Calculated properties

Crystal; Symmetry; Theory; Result
CoThI; P-3m1; r2SCAN+rVV10; "energy per unit area required to peel a layer from the bulk 16.2 meV/Å²; IP of the freestanding monolayer 4.385 eV; isolated-layer net areal moment density m/A 0 μB per nm²; calculated band gap increase from bulk to freestanding monolayer 0.00 eV; vacuum level offset ΔE_vac between the two sides of an isolated layer 0.00 eV"
monoclinic SbSe2; C2/m, #12; r2SCAN+rVV10; energy per unit area required to peel a layer from the bulk 21.4 meV/Å²
Cs3Au; C2/m; optB86b-vdW; "energy per unit area required to peel a layer from the bulk 12.2 meV/Å²; IP of the freestanding monolayer 2.26 eV; isolated-layer net areal moment density m/A 0 μB per nm²; calculated band gap increase from bulk to freestanding monolayer 0.00 eV; vacuum level offset ΔE_vac between the two sides of an isolated layer 0.00 eV"
MgGa2Te2S2; R-3m; r2SCAN+rVV10; energy per unit area required to peel a layer from the bulk 15.4 meV/Å²